First-principles data

| Crystal | Symmetry | System | Method | Calculated E_gap [eV] |
|---|---|---|---|---|
| calcium magnesium sulfide (Ca2MgS3) | Cc | constrained to the Ca2MgSe3 lattice | r2SCAN meta-GGA | 3.52 |